amorphous HfO2 bearing 6.7 OH groups per square nanometer, surface Hf atom (bonded to 6 O, and to O of the adsorbate; 3.1 Å below the adsorbate-free surface's top heavy atom) beside intact adsorbed SOCl2, coverage 0.84 × 10¹⁴ cm⁻²
functional: PBEsol ΔSCF on r2SCAN+rVV10 geometries
remark: its lab check passed, but had no case like this; one small patch, and a learned potential made the glass; its calibration, in a metal, may not carry over; at best metastable, as a reacted form is lower; less sure for a transition metal in a compound
BE(Hf 4f7/2) relative to E_vac of the surface prior to adsorption (single-line experimental calibration): 20.57 eV